Computed values

According to AM05, hexagonal PdSn (space group #194) has a lowest zone-center optical phonon frequency (negative if imaginary) of 111.2 cm-1.

At the DFT-LDA level, tetragonal Hg2SiS4 (space group #121) shows a V/N of 23 Å^3/atom.